DFT results

Q: What does DFT (r2SCAN) give for FePt2Pd (P4/mmm) (remark: not the ground state)?
A: The density of states within about 0.2 eV of the Fermi level is 0.672 states/eV per atom, the mean Fermi velocity is 5.565 10⁵ m/s, the spin polarisation near the Fermi level is -33.90 % and the largest spin moment on one atom is 3.367 μB.

Q: What does WC give for hexagonal VRh3 (P6_3/mmc)?
A: The density of states within about 0.2 eV of the Fermi level is 0.623 states/eV per atom.

Task: estimate the optB88-vdW result for trigonal SrMgCu2Ga2 (P-3m1).
Answer: density of states within about 0.2 eV of the Fermi level 0.405 states/eV per atom

Task: estimate the MS1 result for cubic AuIn2 (Fm-3m) (+0.8% [111] uniaxial strain).
Answer: density of states within about 0.2 eV of the Fermi level 0.326 states/eV per atom, mean Fermi velocity 11.84 10⁵ m/s, energy relative to the unstrained cell -0.283 meV/atom and uniaxial stress, positive in tension -0.026 GPa

Q: What does hybrid DFT (HSE06) give for Li2PtSn (F-43m)?
A: The density of states within about 0.2 eV of the Fermi level is 0.287 states/eV per atom and the mean Fermi velocity is 11.07 10⁵ m/s.

Q: What does TPSS give for hexagonal SrIn5 (P6/mmm) (shear strain of +1.12% between the [11-20] and [0001] directions)?
A: The density of states within about 0.2 eV of the Fermi level is 0.492 states/eV per atom.

Q: What does r²SCAN+SOC give for tetragonal LiRu2B2 (P4/mbm)?
A: The density of states within about 0.2 eV of the Fermi level is 0.396 states/eV per atom.

Q: What does SG4 give for orthorhombic WMoRuNi (Pmm2)?
A: The density of states within about 0.2 eV of the Fermi level is 0.939 states/eV per atom, the mean Fermi velocity is 3.435 10⁵ m/s, the Drude plasma energy (mean over directions) is 5.331 eV and the resistivity times mean free path, ρλ (mean over directions) is 7.507 10⁻¹⁶ Ω m².